Computed values

* IrNb₃S₈ (C2/m, No. 12): r2SCAN+rVV10 average Bader volume per Ir atom 15.3 Å³, average Bader volume per Nb atom 11.9 Å³, average Bader volume per S atom 22.5 Å³